Simulation summary

Q: What does vdW-DF-cx give for Ba3ThTl2Sn6 (P-3m1)?
A: The net spin moment is 0.00 Bohr magnetons per atom.